tetragonal K$_2$MgCdSb$_2$ in P$\bar{4}$m2 by r2SCAN+rVV10 -> linear pressure coefficient of E$_g$ 45.4 meV/GPa, computed ∂E$_g$/∂(ln V) -1.22 eV, computed hydrostatic deformation potential of the lowest direct gap (dE/d ln V) -1.33 eV, B 26.9 GPa
monoclinic CaHfSi$_2$O$_7$ in C2 by r2SCAN -> linear pressure coefficient of E$_g$ 29.2 meV/GPa, computed ∂E$_g$/∂(ln V) -4.35 eV, computed hydrostatic deformation potential of the lowest direct gap (dE/d ln V) -4.35 eV, B 149 GPa
CrSiF6 in P-1 by r2SCAN+U -> linear pressure coefficient of E$_g$ -10.6 meV/GPa, computed ∂E$_g$/∂(ln V) 0.28 eV, computed hydrostatic deformation potential of the lowest direct gap (dE/d ln V) 0.08 eV, logarithmic derivative of the magnetic moment with respect to volume 0.00, B 26.3 GPa
monoclinic Ag$_2$CdSiSe$_2$S$_2$ in C2 by r2SCAN -> linear pressure coefficient of E$_g$ 56.3 meV/GPa, computed ∂E$_g$/∂(ln V) -3.15 eV, B 56.0 GPa
orthorhombic CaY$_2$F$_8$ in Fmm2 by r2SCAN -> linear pressure coefficient of E$_g$ 46.3 meV/GPa, computed ∂E$_g$/∂(ln V) -3.58 eV, computed hydrostatic deformation potential of the lowest direct gap (dE/d ln V) -3.42 eV, B 77.3 GPa
tetragonal Sr$_3$Ag$_2$Fe$_2$O$_5$Se$_2$ in I4/mmm by r2SCAN -> linear pressure coefficient of E$_g$ 51.2 meV/GPa, computed ∂E$_g$/∂(ln V) -4.55 eV, computed hydrostatic deformation potential of the lowest direct gap (dE/d ln V) -4.65 eV, logarithmic derivative of the magnetic moment with respect to volume 0.09, B 88.9 GPa
monoclinic MnFeF$_4$ in P2$_1$/c by r2SCAN+U -> linear pressure coefficient of E$_g$ 9.4 meV/GPa, computed ∂E$_g$/∂(ln V) -0.93 eV, computed hydrostatic deformation potential of the lowest direct gap (dE/d ln V) -1.17 eV, logarithmic derivative of the magnetic moment with respect to volume 0.06, B 99.1 GPa
trigonal Ca$_2$MgO$_3$ in P$\bar{3}$m1 by r2SCAN -> linear pressure coefficient of E$_g$ -4.9 meV/GPa, computed ∂E$_g$/∂(ln V) 0.63 eV, B 129 GPa